Calculated properties

15R-ZnS, uniaxial strain ε = +3.6% along [11-20]; DFT-r2SCAN; mean transverse strain -1.064 %